DFT results

RbK2NpF6 (P21/c)
functional: r2SCAN
electron band mass: 0.58 m₀

MgAgYTe₃ (P2₁/m, #11)
functional: HSE06
calculated minimum direct band gap: 1.18 eV
calculated band gap including spin-orbit coupling: 0.87 eV
calculated smallest direct gap including spin–orbit coupling (SOC): 1.03 eV